DFT results

The (10-10) surface of CaC6 (space group R-3m) (3.7 Å film) was studied in PBEsol, where its γ_surf equals 2.30 J m⁻².

Pt substituting for Co in ZrCo4Pd (space group F-43m) (1 in 16) was studied in PBEsol+DMFT, where its largest screened d-shell local moment in the paramagnetic phase equals 0.754 μ_B and its largest instantaneous d-electron local moment equals 1.587 μ_B.

Ru₃GeSi₂ (space group P4/mmm) was studied in r2SCAN, where its DOS within ~0.4 eV of E_F equals 0.148 states/eV per atom.

Within r2SCAN+D3(BJ), PdAu₄Ag₄ (space group I4/mmm) is found to have a V/N of 16.7 Å3/atom.

The neutral point defect Sbᵢ in SbTeI (space group C2/m) (36 atoms per supercell, pure elements as reference) was studied in HSE06+D3(BJ) (remark: doubtful: it includes the strain energy of another functional's geometry), where its ΔE_f equals 1.72 eV.

Within HSE06, Ca₂AgIn (110) (space group Fm3̄m) (10.5-Å-thick slab) is found to have a work function Φ of 3.21 eV.

Nb₆Ta₃Mo₂Ti (space group Immm) was studied in r2SCAN, where its average distance from Ta to its 8 nearest neighbors equals 2.832 Å.

The point defect La_Ti in cubic Ti₂C (substituted fraction x = 1/32) was studied in optB88-vdW (remark: doubtful: it includes the strain energy of another functional's geometry), where its ΔE_sub equals 2.70 eV.

Within HSE06, the point defect Sn_Sb (4-fold site) in Y₂Ni₄GeSb₃ (space group P4̄m2) (substituted fraction x = 1/12) is found to have a ΔE_sub of 0.06 eV.

Al substituting for Si in MgScAu2Si2 (space group Amm2) (1 in 8) was studied in PBEsol, where its ΔE_sub equals 0.31 eV.

Within HSE06, the neutral point defect V_S (site 1 of 6) in CdHgZn₄S₆ (space group P3m1) (36 atoms per supercell, pure elements as reference) (remark: doubtful: it includes the strain energy of another functional's geometry) is found to have a ΔE_f of 1.03 eV.

BaIn₂Ga₂ (space group I4/mmm) was studied in OFR2, where its calculated E_g equals 0.00 eV.

CaLa₂Zn (110) (space group P4mm) (7.7-Å-thick slab) was studied in rev-vdW-DF2, where its DOS within ~0.2 eV of E_F equals 1.163 states/eV per atom.

Within r2SCAN+rVV10, ThS₂ (311) (space group Fm3̄m) (11.9-Å-thick slab) (remark: doubtful: it includes the strain energy of another functional's geometry) is found to have a γ_surf of 1.17 J m⁻².

Within HSE06, the point defect Fe_Mn in SrMnP (space group P4/nmm) (substituted fraction x = 1/8) (remark: doubtful) is found to have a ΔE_sub of 0.21 eV.

Within r2SCAN, Mg₂Zn₃S₄Te (112̄0) (space group R3m) (5.9-Å-thick slab) is found to have an electron affinity χ of 3.13 eV.